orthorhombic Au2Ca5Pd in Pbam by r2SCAN -> permittivity at 633 nm (ε1) -11, permittivity at 633 nm (ε2) 10
hexagonal Pd4V3 in P6/mmm by r2SCAN -> permittivity at 633 nm (ε1) -3.8, permittivity at 633 nm (ε2) 25
Y6Ir2Ga in Immm by r2SCAN -> permittivity at 633 nm (ε1) -0.94, permittivity at 633 nm (ε2) 20
tetragonal Bi4CuLa2Ni in P-4m2 by r2SCAN+rVV10 -> permittivity at 633 nm (ε1) 4.3, permittivity at 633 nm (ε2) 15
Sc6Si2PSe3 in C2/m by r2SCAN -> permittivity at 633 nm (ε1) 3.6, permittivity at 633 nm (ε2) 13
tetragonal CoGeMg in P4/nmm by r2SCAN -> permittivity at 633 nm (ε1) -2.0, permittivity at 633 nm (ε2) 12
monoclinic Ni4Sc7Y3 in C2/m by r2SCAN -> permittivity at 633 nm (ε1) -0.97, permittivity at 633 nm (ε2) 17
hexagonal Al3LaRh2 in P6/mmm by r2SCAN -> permittivity at 633 nm (ε1) -1.8, permittivity at 633 nm (ε2) 10
rhombohedral AlAu2Ca in R-3m by r2SCAN -> permittivity at 633 nm (ε1) -9.4, permittivity at 633 nm (ε2) 6.9
Co2ZnAl in P4/mmm by r2SCAN -> permittivity at 633 nm (ε1) -4.1, permittivity at 633 nm (ε2) 16
tetragonal MnNi6Rh in P4/mmm by r2SCAN -> permittivity at 633 nm (ε1) -9.8, permittivity at 633 nm (ε2) 26
tetragonal La2P2Y in P4/mbm by r2SCAN+rVV10 -> permittivity at 633 nm (ε1) 8.3, permittivity at 633 nm (ε2) 6.2
tetragonal In2SbTe in P4/mmm by r2SCAN+rVV10 -> permittivity at 633 nm (ε1) 9.3, permittivity at 633 nm (ε2) 31
Zr3Mn2Ga in P4/mmm by r2SCAN -> permittivity at 633 nm (ε1) -3.1, permittivity at 633 nm (ε2) 25
hexagonal LaMg2 in P63/mmc by r2SCAN -> permittivity at 633 nm (ε1) -13, permittivity at 633 nm (ε2) 18
cubic BMn2Pd6 in Fm-3m by r2SCAN -> permittivity at 633 nm (ε1) -6.8, permittivity at 633 nm (ε2) 30
tetragonal AsO6Pt2 in P42/mnm by r2SCAN -> permittivity at 633 nm (ε1) 0.53, permittivity at 633 nm (ε2) 7.7
SrYPt2As2 in P63/mmc by r2SCAN -> permittivity at 633 nm (ε1) -1.3, permittivity at 633 nm (ε2) 10
Y5SbSe4 in Immm by r2SCAN+rVV10 -> permittivity at 633 nm (ε1) -1.5, permittivity at 633 nm (ε2) 2.3
Mg3Rh4Ge in I4/mmm by r2SCAN -> permittivity at 633 nm (ε1) -1.7, permittivity at 633 nm (ε2) 18
orthorhombic AuBaPdSr in Amm2 by r2SCAN -> permittivity at 633 nm (ε1) -2.8, permittivity at 633 nm (ε2) 11
cubic Al16Hf6Os7 in Fm-3m by r2SCAN -> permittivity at 633 nm (ε1) -0.02, permittivity at 633 nm (ε2) 16
C15 titanium diberyllide by r2SCAN -> permittivity at 633 nm (ε1) 0.60, permittivity at 633 nm (ε2) 24
Ca2PtAu3Sn4 in P-4m2 by r2SCAN -> permittivity at 633 nm (ε1) -4.5, permittivity at 633 nm (ε2) 12
tetragonal CoPt2Sc in P4/mmm by r2SCAN -> permittivity at 633 nm (ε1) 16, permittivity at 633 nm (ε2) 27
monoclinic Ag5Au2Zn5 in C2/m by r2SCAN -> permittivity at 633 nm (ε1) -17, permittivity at 633 nm (ε2) 7.4
orthorhombic Ir5NbTi6 in Cmmm by r2SCAN -> permittivity at 633 nm (ε1) -2.6, permittivity at 633 nm (ε2) 39
Ba2Sr3InGa5 in P-6m2 by r2SCAN -> permittivity at 633 nm (ε1) 0.85, permittivity at 633 nm (ε2) 15
CoIr2Ga3 in P4/mmm by r2SCAN -> permittivity at 633 nm (ε1) -0.82, permittivity at 633 nm (ε2) 18
hexagonal Au4Ge2Hf3 in P-62m by r2SCAN -> permittivity at 633 nm (ε1) 11, permittivity at 633 nm (ε2) 16
tetragonal AsLaNiPdSb in P4/nmm by r2SCAN -> permittivity at 633 nm (ε1) 2.1, permittivity at 633 nm (ε2) 15
tetragonal Ge2HfNbSb2 in P4mm by r2SCAN -> permittivity at 633 nm (ε1) 20, permittivity at 633 nm (ε2) 20